Formula	Space group	System	Method	Mean NN distance [angstrom]	Distance between the top and bottom atomic planes of the slab [angstrom]	Minimum atomic pair distance r_min [angstrom]
ordered CdS₀.₅Se₀.₅(112̄0) surface	P3m1, #156	4.2 Å slab	DFT-PBEsol	2.482	2.717	2.449